With MACE-MPA-0 (machine-learned potential), we obtain for HfSeH2 [R3m] a min. optical phonon freq. at Γ (imag. as negative) of 147.3 cm^-1. With SevenNet-0 (machine-learned potential), we obtain for SrBF5 [Pmn2_1] a min. optical phonon freq. at Γ (imag. as negative) of 42.45 cm^-1. With MACE-MPA-0 (machine-learned potential), we obtain for cerium cobalt nickel nitride (Ce2CoNiN) [P4/mmm] a min. optical phonon freq. at Γ (imag. as negative) of -59.88 cm^-1. With PET-OMat-S (machine-learned potential), we obtain for lanthanum copper phosphide (LaCu3P2) [P-3m1] a min. optical phonon freq. at Γ (imag. as negative) of 86.78 cm^-1. Calculations on tungsten oxide (WO3) [P6/mmm] with r2SCAN (remark: doubtful) yield a min. optical phonon freq. at Γ (imag. as negative) of -301.9 cm^-1. With MACE-MPA-0 (machine-learned potential), we obtain for VBaO2H [P4/mmm] a min. optical phonon freq. at Γ (imag. as negative) of 119.4 cm^-1. With PET-OMAD-S+D3(BJ) (machine-learned potential), we obtain for indium gallium aluminum antimonide (In2GaAlSb4) [R3m] a min. optical phonon freq. at Γ (imag. as negative) of 27.71 cm^-1. With PET-OMAD-S (machine-learned potential), we obtain for SnCd2SiP4 [I-4] a min. optical phonon freq. at Γ (imag. as negative) of 58.74 cm^-1. With PET-OMat-S (machine-learned potential), we obtain for Cd8S5Se2Te [P3m1] a min. optical phonon freq. at Γ (imag. as negative) of 14.05 cm^-1. With MEAM (force field), we obtain for CuZr [Pm-3m] (+4.5% uniaxial strain along [111]) a min. optical phonon freq. at Γ (imag. as negative) of 150.6 cm^-1. Calculations on intermetallic Sc5Co4Sn [P4/mmm] with PBEsol yield a min. optical phonon freq. at Γ (imag. as negative) of 51.70 cm^-1. With HSE06, we obtain for ordered Ge0.5Si0.5O2 [F-43m] a min. optical phonon freq. at Γ (imag. as negative) of -120.0 cm^-1.